Simulation summary

monoclinic Hf<sub>4</sub>ZrN<sub>5</sub> (space group #12), C substitutional on N (site 3 of 3), 1 out of 15 by PBEsol => lattice parameter a 5.520 Å, unit-cell parameter b 3.189 Å, c lattice constant 13.18 Å, average distance from the dopant site to its 6 nearest neighbors 2.232 Å, lattice volume change on a per-atom basis 0.572 %
cubic Al<sub>3</sub>InN<sub>4</sub> (space group #221) by PBEsol => atomic volume 9.6 Å^3/atom